Calculated properties

1. unsupported 8-cation-layer (110) slab cleaved from ferroelectric o-HfO2 (Pca21), polar axis along c, each face with 1 extra O in peroxide form per 36 Å² surface cell: r2SCAN+rVV10 (remark: not checked against measurements) magnitude of the relative cation–anion displacement along the surface normal in the middle of the slab 0.000 angstrom